Computed values

| compound | symmetry | system | functional | remark | result |
|---|---|---|---|---|---|
| a-In–Ga–Zn–O with cation ratio In:Ga:Zn = 1:3:6 | - | O atom (neighbours Ga at 1.90 Å (which has 4 O), Zn at 1.99 Å (4 O), Zn at 2.07 Å (4 O), Zn at 2.10 Å (4 O); 2.2 Å from the defect) at an O vacancy (charge +2; the missing O was bonded to 2 Ga and 1 Zn; nearest metals Ga at 2.0 Å, Zn at 2.5 Å, Zn at 3.1 Å, Ga at 3.2 Å and Zn at 3.4 Å), spectrum broadened by 1 eV, photon energies calibrated using the experimental ZnO peak | r²SCAN with half a core hole | not checked against measurements; a learned potential made the glass; includes a lasting rearrangement of the glass | peak cross-section of the O K-edge absorption (1st of 2 peaks) 1.26 Mb; peak cross-section of the O K-edge absorption (2nd of 2 peaks) 0.62 Mb |
| H interstitial in amorphous In-W-O (In:W = 14:1) | - | S5 (156-atom structural model) | HSE | a learned potential made the glass; not checked against measurements; the RPA puts such levels lower in energy | transition level below conduction band (+1/-1, between each charge's most stable site, counting only the hydride at -1) -1.28 eV; transition level below conduction band (+1/-1, between each charge's most stable site) -0.85 eV |
| clean (110) surface of molybdenum | - | band of the umbrella of CH3 bonded to Si (one mode per cell) at the reacting site after the step SiHMe3 → SiMe3* + H*, cell area 1.1 nm² | rev-vdW-DF2 | such values missed their lab check in r2SCAN+rVV10; the product may have lower forms | harmonic wavenumber 1212 cm-1 |
| a free-standing (011) film of 8 cation layers cut from polar orthorhombic (Pca21) Hf0.5Zr0.5O2 | - | polar axis c, Hf and Zr in alternate planes, 1×2 cell, with 3 × (OH⁻ added on the positive face and H⁺ added on the negative face) per 75 Å² cell | r²SCAN+rVV10 | not checked against measurements; it may have no barrier to the lower form; only metastable | effective coordination number in cation layer 1 (counted from the polarization's positive face) 5.4; effective coordination number in cation layer 2 (counted from the polarization's positive face) 6.8; effective coordination number in cation layer 3 (counted from the polarization's positive face) 6.7; effective coordination number in cation layer 5 (counted from the polarization's positive face) 7.0; effective coordination number in cation layer 6 (counted from the polarization's positive face) 6.7 |
| 4H-SiC | - | chromium interstitial defect (Cr_{i}), polytype 4H, +1 charge state, 1 unpaired electron, without free-carrier scattering, averaged over all directions | r²SCAN + T-matrix and Boltzmann transport | this method missed its lab check on dopants that give free carriers; the defect's scattering is probably a little low; leaves out scattering by the defect's spin or reorientation | threshold defect concentration (lowering the lattice thermal conductivity at 300 K by 10%) 7.4e+18 cm⁻³; threshold defect concentration (lowering the lattice thermal conductivity at 300 K by 50%) 1.1e+20 cm⁻³ |
| a-In–Ga–Zn–O with cation ratio In:Ga:Zn = 5:1:6 | - | In atom (bonded to 5 O and 1 H; to 5 O without the defect; 2.06 Å from the defect) at an O vacancy with one H 2.0 Å away (charge -1; as H on metal; the missing O was bonded to 1 In, 1 Ga and 1 Zn; the metals nearest to the vacant site are Zn at 1.6 Å, Ga at 1.7 Å, In at 2.3 Å, Zn at 3.4 Å and In at 3.4 Å) | r²SCAN | not checked against measurements; a learned potential made the glass; it may ionize in a larger cell; metals trap two of the electrons, and in HSE06 such forms are almost never as stable as charge +1; without the cell's charged background, about 0.2 eV higher per unit of positive charge; with the core hole its sign may differ | initial-state In 1s binding-energy shift (relative to its element's mean in the defect-free film) -0.18 eV; initial-state In 1s binding-energy shift (relative to the same atom without the defect) -0.22 eV |
| surface reaction cyclo[CH2CH2CH2CH2CH2CH2CHCH](ads) → cyclo[CH2CH2CH2CHCH2CH2CHCH](ads) + H(ads) on Ir(100) | - | - | rev-vdW-DF2 | - | C-H distance in the transition state (breaking bond) 1.52 Å; magnitude of the transition state's imaginary frequency (rigid slab) 815 cm-1; net Bader charge on the adsorbate in the transition state -0.02 e; zero-point correction to the forward barrier -0.20 eV |
| Al7ScN8 | Cm, No. 8 | palladium dopant on an aluminum site (Pd_{Al}), ordered alloy, Wyckoff position 2a, coordinated by 4 N at an average distance of 1.91 Å | HSE | less sure for a partly filled d or f shell; the host's gap may be too narrow | transition level above valence band (+2/+1) 0.51 eV; transition level below conduction band (+2/+1) 4.83 eV; transition level above valence band (+1/0) 1.35 eV; transition level below conduction band (+1/0) 4.00 eV; transition level above valence band (0/-1) 2.15 eV; transition level below conduction band (0/-1) 3.20 eV |